Calculated properties

crystal & symmetry & case & method & λ \\
\hline
Zr2NbSe & P4/nmm & spin-orbit: if heavy & linear response in r2SCAN & 0.77 \\
beta″-MgAl3 & - & spin-orbit: if heavy & linear response in r2SCAN & 0.39 \\